{"formula": "ZnBeTeS", "sg": "Cm", "xc": "PET-OMat-S (machine-learned potential)", "VRH shear modulus G [GPa]": 33.83, "Hill Young's modulus EH [GPa]": 85.25, "maximum zone-centre phonon frequency ω_max of the modelled cell [1/cm]": 504.8, "enthalpy of mixing ΔH_mix from the R3m end members BeZnTe2 and BeZnS2 [meV atom⁻¹]": 62.41, "Poisson's ratio νH in the Hill approximation": 0.260, "longitudinal sound speed in the polycrystalline material [km s⁻¹]": 4.792}
{"formula": "Zn2Au5PdCa8", "sg": "Fmm2", "xc": "MACE-MPA-0 (machine-learned potential)", "VRH shear modulus G [GPa]": 18.93, "Hill Young's modulus EH [GPa]": 49.25, "maximum zone-centre phonon frequency ω_max of the modelled cell [1/cm]": 166.3, "enthalpy of mixing ΔH_mix from the Pmm2 end members Ca4Au3Zn and Ca4Pd3Zn [meV atom⁻¹]": -0.826, "Poisson's ratio νH in the Hill approximation": 0.301, "longitudinal sound speed in the polycrystalline material [km s⁻¹]": 3.268}
{"formula": "Ra3BaF8", "sg": "Pm-3m", "xc": "PET-MAD-S 1.6 (machine-learned potential)", "VRH shear modulus G [GPa]": 22.98, "Hill Young's modulus EH [GPa]": 60.34, "maximum zone-centre phonon frequency ω_max of the modelled cell [1/cm]": 269.0, "enthalpy of mixing ΔH_mix from the Fm-3m end members RaF2 and BaF2 [meV atom⁻¹]": -10.04, "Poisson's ratio νH in the Hill approximation": 0.313, "longitudinal sound speed in the polycrystalline material [km s⁻¹]": 3.708}
{"formula": "InSe", "sg": "C2/m", "xc": "r2SCAN+D3(BJ)", "VRH shear modulus G [GPa]": 14.73, "Hill Young's modulus EH [GPa]": 37.42, "Poisson's ratio νH in the Hill approximation": 0.270}
{"formula": "MgCa2O3", "sg": "P-3m1", "xc": "MACE-MPA-0 (machine-learned potential)", "VRH shear modulus G [GPa]": 75.30, "Hill Young's modulus EH [GPa]": 185.4, "elastic modulus C11 [GPa]": 209.7, "elastic modulus C12 [GPa]": 73.32, "elastic modulus C13 [GPa]": 55.81, "elastic modulus C33 [GPa]": 244.5}
{"formula": "Sc2Cu2Sn", "sg": "Cmmm", "xc": "SevenNet-0 (machine-learned potential)", "VRH shear modulus G [GPa]": 25.44, "Hill Young's modulus EH [GPa]": 69.87, "Poisson's ratio νH in the Hill approximation": 0.373, "longitudinal sound speed in the polycrystalline material [km s⁻¹]": 4.561, "transverse acoustic velocity vT in polycrystalline form [km s⁻¹]": 2.052, "Debye temperature derived from elastic moduli [K]": 260.7}
{"formula": "Pd4TiZrHf2Ge8", "sg": "I4mm", "xc": "SevenNet-0 (machine-learned potential)", "VRH shear modulus G [GPa]": 33.56, "Hill Young's modulus EH [GPa]": 92.47, "maximum zone-centre phonon frequency ω_max of the modelled cell [1/cm]": 229.3, "enthalpy of mixing ΔH_mix from the P4mm end members HfTiPd2Ge4 and HfZrPd2Ge4 [meV atom⁻¹]": 4.828, "Poisson's ratio νH in the Hill approximation": 0.378, "longitudinal sound speed in the polycrystalline material [km s⁻¹]": 4.342}
{"formula": "Al2CuAg3", "sg": "P4mm", "xc": "PET-OMAD-S (machine-learned potential)", "VRH shear modulus G [GPa]": 29.61, "Hill Young's modulus EH [GPa]": 81.48, "elastic modulus C11 [GPa]": 145.1, "elastic modulus C12 [GPa]": 90.16, "elastic modulus C13 [GPa]": 101.3, "elastic modulus C33 [GPa]": 115.5}
{"formula": "Zr2ScFe2Cu", "sg": "I4mm", "xc": "SevenNet-0 (machine-learned potential)", "VRH shear modulus G [GPa]": 5.80, "Hill Young's modulus EH [GPa]": 17.14, "maximum zone-centre phonon frequency ω_max of the modelled cell [1/cm]": 225.2, "enthalpy of mixing ΔH_mix from the P4/mmm end members Sc3Fe2Cu and Zr3Fe2Cu [meV atom⁻¹]": -17.82, "Poisson's ratio νH in the Hill approximation": 0.477}
{"formula": "BiSc2SbSe6", "sg": "Cm", "xc": "SevenNet-0+D3(BJ) (machine-learned potential)", "VRH shear modulus G [GPa]": 16.92, "Hill Young's modulus EH [GPa]": 44.54, "maximum zone-centre phonon frequency ω_max of the modelled cell [1/cm]": 248.4, "Poisson's ratio νH in the Hill approximation": 0.316}
{"formula": "Be2RaP2", "sg": "I4/mmm", "xc": "PET-MAD-S 1.6 (machine-learned potential)", "VRH shear modulus G [GPa]": 40.03, "Hill Young's modulus EH [GPa]": 98.84, "elastic modulus C11 [GPa]": 134.7, "elastic modulus C12 [GPa]": 15.18, "elastic modulus C13 [GPa]": 36.72, "elastic modulus C33 [GPa]": 111.8}
{"formula": "Ni7Co2", "sg": "P-31m", "xc": "MACE-MPA-0 (machine-learned potential)", "VRH shear modulus G [GPa]": 102.5, "Hill Young's modulus EH [GPa]": 265.3, "elastic modulus C11 [GPa]": 375.2, "elastic modulus C12 [GPa]": 146.5, "elastic modulus C13 [GPa]": 121.9, "elastic modulus C33 [GPa]": 397.4}
{"formula": "FeLa2MgSe5S", "sg": "P1", "xc": "MACE-MPA-0 (machine-learned potential)", "VRH shear modulus G [GPa]": 12.46, "Hill Young's modulus EH [GPa]": 33.78, "maximum zone-centre phonon frequency ω_max of the modelled cell [1/cm]": 317.2, "enthalpy of mixing ΔH_mix from the R-3 end members MgLa2FeS6 and MgLa2FeSe6 [meV atom⁻¹]": -16.51, "Poisson's ratio νH in the Hill approximation": 0.356, "longitudinal sound speed in the polycrystalline material [km s⁻¹]": 3.203}
{"formula": "HgZnSSe", "sg": "Pm", "xc": "Stillinger-Weber (force field)", "VRH shear modulus G [GPa]": 25.43, "Hill Young's modulus EH [GPa]": 68.04, "Poisson's ratio νH in the Hill approximation": 0.338, "longitudinal sound speed in the polycrystalline material [km s⁻¹]": 3.975, "transverse acoustic velocity vT in polycrystalline form [km s⁻¹]": 1.966, "Debye temperature derived from elastic moduli [K]": 228.4}
{"formula": "Al5Ir4Nb", "sg": "P4/mmm", "xc": "PET-OMat-S (machine-learned potential)", "VRH shear modulus G [GPa]": 104.7, "Hill Young's modulus EH [GPa]": 267.8, "elastic modulus C11 [GPa]": 353.1, "elastic modulus C12 [GPa]": 115.2, "elastic modulus C13 [GPa]": 149.6, "elastic modulus C33 [GPa]": 282.0}
{"formula": "Ga5PAs4", "sg": "Imm2", "xc": "SevenNet-0 (machine-learned potential)", "VRH shear modulus G [GPa]": 28.10, "Hill Young's modulus EH [GPa]": 73.31, "Poisson's ratio νH in the Hill approximation": 0.304, "Vickers hardness (empirical model) [GPa]": 4.244, "longitudinal sound speed in the polycrystalline material [km s⁻¹]": 4.524, "transverse acoustic velocity vT in polycrystalline form [km s⁻¹]": 2.400}
{"formula": "RuHfSc4", "sg": "P4/mmm", "xc": "PET-OMAD-S (machine-learned potential)", "VRH shear modulus G [GPa]": 28.13, "Hill Young's modulus EH [GPa]": 73.86, "elastic modulus C11 [GPa]": 141.8, "elastic modulus C12 [GPa]": 23.01, "elastic modulus C13 [GPa]": 53.37, "elastic modulus C33 [GPa]": 69.11}
{"formula": "RhSrO4", "sg": "C2/c", "xc": "MACE-MPA-0 (machine-learned potential)", "VRH shear modulus G [GPa]": 19.39, "Hill Young's modulus EH [GPa]": 52.84, "maximum zone-centre phonon frequency ω_max of the modelled cell [1/cm]": 616.2, "Poisson's ratio νH in the Hill approximation": 0.362, "longitudinal sound speed in the polycrystalline material [km s⁻¹]": 4.430, "transverse acoustic velocity vT in polycrystalline form [km s⁻¹]": 2.058}
{"formula": "TaSe2H", "sg": "Cm", "xc": "PET-MAD-S 1.6+D3(BJ) (machine-learned potential)", "VRH shear modulus G [GPa]": 30.90, "Hill Young's modulus EH [GPa]": 77.87, "Poisson's ratio νH in the Hill approximation": 0.260}
{"formula": "Ag4CoSc5", "sg": "P4/mmm", "xc": "MACE-MPA-0 (machine-learned potential)", "VRH shear modulus G [GPa]": 33.69, "Hill Young's modulus EH [GPa]": 87.94, "elastic modulus C11 [GPa]": 105.7, "elastic modulus C12 [GPa]": 48.80, "elastic modulus C13 [GPa]": 64.04, "elastic modulus C33 [GPa]": 116.7}
{"formula": "Cu4PtPd5", "sg": "P2/m", "xc": "EAM (force field)", "VRH shear modulus G [GPa]": 45.35, "Hill Young's modulus EH [GPa]": 125.0, "maximum zone-centre phonon frequency ω_max of the modelled cell [1/cm]": 236.7, "enthalpy of mixing ΔH_mix from the R-3m end members Pt3Cu2 and Pd3Cu2 [meV atom⁻¹]": 11.75, "Poisson's ratio νH in the Hill approximation": 0.378, "longitudinal sound speed in the polycrystalline material [km s⁻¹]": 4.421}
{"formula": "Au5Ni3Co2Fe2", "sg": "Cm", "xc": "MACE-MPA-0 (machine-learned potential)", "VRH shear modulus G [GPa]": 54.33, "Hill Young's modulus EH [GPa]": 145.9, "maximum zone-centre phonon frequency ω_max of the modelled cell [1/cm]": 212.4, "enthalpy of mixing ΔH_mix from the Amm2 end members FeCoNi4 and FeCoAu4 [meV atom⁻¹]": 52.52, "Poisson's ratio νH in the Hill approximation": 0.343, "longitudinal sound speed in the polycrystalline material [km s⁻¹]": 4.097}
{"formula": "Sr4Pt2Pd", "sg": "R-3m", "xc": "PET-OMat-S (machine-learned potential)", "VRH shear modulus G [GPa]": 18.03, "Hill Young's modulus EH [GPa]": 46.84, "elastic modulus C11 [GPa]": 61.95, "elastic modulus C12 [GPa]": 27.47, "elastic modulus C13 [GPa]": 27.91, "elastic modulus C33 [GPa]": 58.55}
{"formula": "Co6Ti7", "sg": "R-3m", "xc": "SevenNet-0 (machine-learned potential)", "VRH shear modulus G [GPa]": 32.74, "Hill Young's modulus EH [GPa]": 92.01, "elastic modulus C11 [GPa]": 219.1, "elastic modulus C12 [GPa]": 121.0, "elastic modulus C13 [GPa]": 129.5, "elastic modulus C33 [GPa]": 263.4}
{"formula": "LaPt4Ga6", "sg": "P-6m2", "xc": "SevenNet-0 (machine-learned potential)", "VRH shear modulus G [GPa]": 18.55, "Hill Young's modulus EH [GPa]": 52.89, "elastic modulus C11 [GPa]": 135.4, "elastic modulus C12 [GPa]": 102.5, "elastic modulus C13 [GPa]": 112.3, "elastic modulus C33 [GPa]": 146.9}
{"formula": "PtIr5Sc6", "sg": "Cmmm", "xc": "PET-OMAD-S (machine-learned potential)", "VRH shear modulus G [GPa]": 44.27, "Hill Young's modulus EH [GPa]": 121.6, "Poisson's ratio νH in the Hill approximation": 0.374, "longitudinal sound speed in the polycrystalline material [km s⁻¹]": 4.269, "transverse acoustic velocity vT in polycrystalline form [km s⁻¹]": 1.917, "Debye temperature derived from elastic moduli [K]": 253.5}
{"formula": "Li3AgCd2Ge2Se6Te2", "sg": "P1", "xc": "PET-OMat-S (machine-learned potential)", "VRH shear modulus G [GPa]": 14.13, "Hill Young's modulus EH [GPa]": 37.02, "maximum zone-centre phonon frequency ω_max of the modelled cell [1/cm]": 357.5, "enthalpy of mixing ΔH_mix from the Cm end members Li2CdGeSe3Te and Ag2CdGeSe3Te [meV atom⁻¹]": 0.221, "Poisson's ratio νH in the Hill approximation": 0.310, "longitudinal sound speed in the polycrystalline material [km s⁻¹]": 3.313}
{"formula": "BiCuSr", "sg": "P-6m2", "xc": "PET-OMAD-S (machine-learned potential)", "VRH shear modulus G [GPa]": 25.06, "Hill Young's modulus EH [GPa]": 62.71, "elastic modulus C11 [GPa]": 100.0, "elastic modulus C12 [GPa]": 35.74, "elastic modulus C13 [GPa]": 18.95, "elastic modulus C33 [GPa]": 54.13}
{"formula": "RhBiS2", "sg": "R-3m", "xc": "PET-OMat-S (machine-learned potential)", "VRH shear modulus G [GPa]": 17.30, "Hill Young's modulus EH [GPa]": 48.42, "elastic modulus C11 [GPa]": 123.9, "elastic modulus C12 [GPa]": 64.80, "elastic modulus C13 [GPa]": 38.86, "elastic modulus C33 [GPa]": 194.7}
{"formula": "scheelite-type YVO4", "sg": "I41/a", "expt.": "YVO4 (I41/amd): Young's modulus = 133 GPa", "xc": "r2SCAN", "VRH shear modulus G [GPa]": 64.05, "Hill Young's modulus EH [GPa]": 168.9, "elastic modulus C11 [GPa]": 257.1, "elastic modulus C12 [GPa]": 127.8, "elastic modulus C13 [GPa]": 103.3, "elastic modulus C33 [GPa]": 224.0}
{"formula": "MgCd2SSe2", "sg": "Immm", "xc": "PET-OMat-S (machine-learned potential)", "VRH shear modulus G [GPa]": 33.46, "Hill Young's modulus EH [GPa]": 85.38, "Poisson's ratio νH in the Hill approximation": 0.276, "longitudinal sound speed in the polycrystalline material [km s⁻¹]": 4.415, "transverse acoustic velocity vT in polycrystalline form [km s⁻¹]": 2.457, "Debye temperature derived from elastic moduli [K]": 291.0}
{"formula": "ZnCuBa4", "sg": "P4/mmm", "xc": "PET-OMat-S (machine-learned potential)", "VRH shear modulus G [GPa]": 8.83, "Hill Young's modulus EH [GPa]": 21.98, "elastic modulus C11 [GPa]": 32.78, "elastic modulus C12 [GPa]": 7.85, "elastic modulus C13 [GPa]": 6.18, "elastic modulus C33 [GPa]": 24.88}